Computed values

At the SevenNet-0 (machine-learned potential) level, NiCoO2 [R-3m] shows a V/N of 10.0 Å3/atom.
According to HSE06@PBE, Ga2S2Te [I41md] (at 2 GPa) has a computed smallest valence-to-conduction band gap at the same k-point of 2.899 eV.